With r²SCAN, we obtain for a (110) slab of CuCo₄ (roughly 12 Å in thickness, corresponding to a {210} face of the cubic parent) a net spin moment of 1.5 μB per atom.
With BEEF-vdW, we obtain for P substituting for O (site 4 of 4) in CaGe2O5 (Pbam) (1 in 20) a net μ_spin per cell of 1 μB and a largest local magnetic moment (spin contribution) of 0.364 μB.